formula, space group, measured, theory, E_f [eV per atom]
Cu5WPS8, No. 115, -, DFT-r2SCAN, -0.45
Ga3P3Se2S10, P1, -, r2SCAN+rVV10, -0.49
Li4RhH4, No. 87, -, r2SCAN+rVV10, -0.45
elpasolite Cs2KVF6, -, -, r2SCAN+rVV10, -3.27
BiTcO4, No. 63, -, DFT-r2SCAN, -1.51
NaSbSe2, No. 227, -, DFT-r2SCAN, -0.72
silver mercuric iodide, No. 4, -, DFT-r2SCAN, -0.31
Sr3Bi2Te2S4, No. 166, -, r2SCAN+rVV10, -1.50
KOsO3N, No. 9, -, DFT-r2SCAN, -1.05
LiPtZnSb, No. 216, -, DFT-r2SCAN, -0.44
SrBi2Po4, No. 166, -, r2SCAN+rVV10, -0.57
bismuth tetrathiophosphate, No. 2, -, r2SCAN+D4, -0.38
Tc4O11F6, No. 2, -, DFT-r2SCAN, -1.66
GeH2, Cmcm, -, r2SCAN+rVV10, 0.11
Cd3In, No. 221, -, DFT-r2SCAN, 0.03
Ti2MoCd, No. 225, -, r2SCAN+rVV10, -0.01
NbSbO4, No. 15, -, DFT-HSE06, -2.14
RbNaNb2O6, P4mm, -, DFT-r2SCAN, -2.71
ScVB4, No. 191, -, DFT-r2SCAN, -0.88
LiPd2Cu, No. 123, -, DFT-PBEsol, -0.28
MgPd4Al2Si, No. 123, -, DFT-r2SCAN, -0.74
TiFe6Si, P4/mmm, -, DFT-r2SCAN, -0.17
ScPdCu4, No. 216, -, DFT-r2SCAN, -0.35
Y3Co, No. 62, -, DFT-r2SCAN, -0.03
PbGaBr3, No. 161, -, DFT-r2SCAN, -0.82
Hg3Ga2Te5Br2, No. 38, -, vdW-DF-cx, -0.29
Th2O2SeS, No. 99, -, DFT-r2SCAN, -3.29
BaMg2Si2, I4/mmm, -, DFT-r2SCAN, -0.40
arsenolite (arsenious oxide), -, "formation enthalpy = -656.8 kJ/mol for As2O3 (arsenolite, 298 K)", r2SCAN+D4, -1.28
Li3Sc(BO3)2, No. 14, -, DFT-r2SCAN, -2.79
LiCa3Ag2Pb3, No. 187, -, DFT-r2SCAN, -0.51
AsSeCl, No. 14, -, HSE06+D3, -0.41